formula  space group  theory  remark  highest phonon wavenumber at q = 0 (without LO–TO splitting) [cm-1]
GaInSc4La2N8  Cmmm, No. 65  SevenNet-0 (machine-learned potential)  without LO-TO splitting  657